Si diffusion along the Σ5 (310)[001] symmetric tilt grain boundary in fcc Al
functional: r²SCAN
remark: this method missed its lab check
migration barrier of the Si_Al–V_Al complex in the [001] direction: 0.53 eV
migration barrier of the Si_Al–V_Al complex in the [1-30] direction: 0.73 eV
E_m of the Si interstitial/interstitialcy along [001]: 0.39 eV
E_m of the Si interstitial/interstitialcy along [1-30]: 0.83 eV